Simulation summary

[r²SCAN+rVV10] Cs2SbBr5 [#107]: calculated bandgap = 2.73 eV
[r2SCAN] LiIrSn4 [#140]: B_0 = 80 GPa
[r²SCAN+rVV10] Cs2Co2Se2Cl [#139] (remark: the magnetic order is undecided): maximum magnetic moment on an individual atom = 2.23 μ_B, magnetization = 0.32 T, abs((N_↑ − N_↓)/(N_↑ + N_↓)) at E_F = 71 %, FM stabilisation energy against the most favourable competing order = 0.0 meV per magnetic atom
[r2SCAN] Cs2CuBeF6 [#2] (remark: the magnetic order is undecided): maximum magnetic moment on an individual atom = 0.77 μ_B, magnetization = 0.07 T, FM stabilisation energy against the most favourable competing order = 0.0 meV per magnetic atom
[r2SCAN] Ti2TcHg [#123]: total magnetic moment per atom = 0.00 μ_B/atom
[PBE] TaIrBe [#62]: crystallographic density D_x = 14.97 g/cc, energy relative to competing phases = 139 meV per atom, cohesive energy of the solid = 6.83 eV/atom, DOS at E_F = 0.51 per eV per atom
[HSE06] LiLuO2 [#166]: volume per atom = 14.2 A^3/atom
[r2SCAN] K2NaTlF6 [#225]: B_0 = 44 GPa
[HSE06] orthorhombic ruthenium ditelluride: calculated minimum direct energy gap = 1.72 eV
[PBE] PrLu3O6 [#11] (remark: 4f moments left out): total magnetic moment per atom = 0.00 μ_B/atom
[r²SCAN+rVV10] Ni2MnS3 [#194]: volume per atom = 14.7 A^3/atom
[r²SCAN+U] Li2Mn3F12 [#149]: crystallographic density D_x = 3.70 g/cc, energy relative to competing phases = 25 meV per atom